In1 Sc2 Zr1 in I-4m2, (100) face, slab thickness = 4.3 Å by LDA -> calculated VBM–CBM gap 0.00 eV
K2OsBr6 in C2/m, (001) surface, 5.9 Å film by HSE12 (remark: doubtful: it includes the strain energy of another functional's geometry) -> surface formation energy 0.05 J/m²
F2 Mn1 O8 P2 V1 in P-1, neutral manganese-on-phosphorus antisite (Mn_P), supercell size: 28 atoms by N12 -> net spin magnetisation per cell 9.999 μB, maximum spin magnetic moment on a single atom 3.517 μB
As2 C2 Hf1 Ta3 in P3m1, (11-20) face, slab thickness = 5.0 Å by GGA-PBEsol -> density of states within about 0.2 eV of the Fermi energy 0.539 states/eV per atom
Al2 Ga1 N4 Y1 in Pm, zinc dopant on a gallium site (Zn_Ga), 1/4 substitution by r²SCAN -> substitution energy 2.33 eV
Co3 Hf2 Ni1 Si4 in P-4m2, tantalum dopant on a hafnium site (Ta_Hf), 1/8 substitution by GGA-PBEsol (remark: doubtful) -> net spin magnetisation per cell 2.214 μB
Br2 Ge1 La2 in C2/m by r2SCAN+D3(BJ) -> bulk modulus B 26 GPa
Al1 Au1 Lu1 in P31m, neutral native aluminum interstitial (Al_i), supercell size: 27 atoms by HSE -> density of states within about 0.4 eV of the Fermi energy 0.258 states/eV per atom